Computed values

Crystal	System	Method	Remark	Result
Si0.5Ge0.5(100)-(2×1), with one H on each dimer atom, then modified (H replaced by F: 6.5 per nm²)	recoil ejection of SiF3 from the surface, kick along the outward normal to the group SiF3 as a whole, which has 1 Si-Ge bond to the surface and whose Si lies 0.98 Å below the highest atom, 1.22 nm² cell at 0 K	r2SCAN meta-GGA	Bader's method divides the host's own bonds unreliably	Bader charge of the kicked Si (before the kick) 2.53 e; mean Bader charge of the Ge bonded to it (before the kick) -0.15 e
Si(110), with one H on each top Si atom, then modified (added H: 4.8 per nm²)	recoil ejection of SiH3 from the surface, kick along the outward normal to the group SiH3 as a whole, which has 1 Si-Si bond to the surface and whose Si lies 0.97 Å below the highest atom, 1.25 nm² cell at 0 K	r2SCAN meta-GGA	Bader's method divides the host's own bonds unreliably	Bader charge of the kicked Si (before the kick) 1.96 e; mean Bader charge of the Si bonded to it (before the kick) -0.02 e